Computed values

* Nb1 O4 V1 [P21/c, #14]: r2SCAN+U magnetisation 0.35 T
* Au3 C6 Co1 K1 N6 [P312, #149]: DFT-r2SCAN magnetisation 0.11 T
* Rb4NaCe3S8 [R-3m]: r2SCAN+rVV10 magnetisation 0.026 T, spin polarisation at Fermi level 100 %
* Co4 Cu1 Ta1 [F-43m, #216]: DFT-r2SCAN magnetisation 0.90 T, spin polarisation at Fermi level -59 %
* Br6 Na2 Pa1 [P-31c, #163]: r2SCAN+rVV10 magnetisation 0.040 T
* barium cerium niobate [I4/m, #87]: r2SCAN+U magnetisation 0.073 T
* Fr2Fe3F8 [C2/m]: r2SCAN+U magnetisation 0.57 T
* NiH2P2O6·6H2O [P21/c]: r2SCAN+U+rVV10 magnetisation 0.093 T